{"formula": "InMn2Rh3", "sg": "P4/mmm", "case": "-0.8% uniaxial deformation along [001]", "xc": "GGA-PBEsol", "net magnetic moment μ [Bohr magnetons per atom]": 1.37}
{"formula": "MgVO3", "sg": "Cmcm", "case": "(010)-plane biaxial strain: -2%", "xc": "OFR2", "net magnetic moment μ [Bohr magnetons per atom]": 0.20}
{"formula": "γ′-TiCo3", "case": "(110)-plane biaxial strain: -1.5%", "xc": "GGA-PBEsol", "net magnetic moment μ [Bohr magnetons per atom]": 0.13}
{"formula": "Li2MnCl4", "sg": "I-4", "xc": "PBEsol+SOC", "net magnetic moment μ [Bohr magnetons per atom]": 0.71}